Calculated properties

RePdP2 (P2/m) by r²SCAN+rVV10 → magnetic moment per atom 0.00 Bohr magnetons per atom
orthorhombic Mg<sub>3</sub>V<sub>2</sub>O<sub>8</sub> (Cmce) by r2SCAN → magnetic moment per atom 0.00 Bohr magnetons per atom
monoclinic LaYO<sub>3</sub> (Cm) by r2SCAN → magnetic moment per atom 0.00 Bohr magnetons per atom
tetragonal Lu<sub>2</sub>Ta<sub>5</sub>V<sub>3</sub>Fe<sub>20</sub> (I-4m2) by r2SCAN → magnetic moment per atom 1.15 Bohr magnetons per atom
tetragonal Co<sub>3</sub>Ni<sub>4</sub>Pt (P4/mmm) by r2SCAN → magnetic moment per atom 1.17 Bohr magnetons per atom
tetragonal Sr<sub>3</sub>La<sub>2</sub>Sb<sub>4</sub> (P4<sub>1</sub>2<sub>1</sub>2) by r2SCAN → magnetic moment per atom 0.00 Bohr magnetons per atom
monoclinic GeRu<sub>2</sub>O<sub>6</sub> (P2/c) by r2SCAN → magnetic moment per atom 0.00 Bohr magnetons per atom
trigonal Be<sub>4</sub>Al<sub>4</sub>C<sub>5</sub> (P-3m1) by r2SCAN → magnetic moment per atom 0.00 Bohr magnetons per atom
monoclinic ordered In<sub>0.5</sub>Ga<sub>0.5</sub>O (P2<sub>1</sub>/m) by r2SCAN → magnetic moment per atom 0.00 Bohr magnetons per atom
Gd2Mn2O7 (Imma) by r²SCAN+U → magnetic moment per atom 1.82 Bohr magnetons per atom
triclinic Cu<sub>4</sub>AuPO<sub>4</sub> (P-1) by r²SCAN+rVV10 (remark: the magnetic order is undecided) → magnetic moment per atom 0.00 Bohr magnetons per atom
triclinic InCr<sub>2</sub>BS<sub>6</sub> (P-1) by r²SCAN+rVV10 → magnetic moment per atom 0.00 Bohr magnetons per atom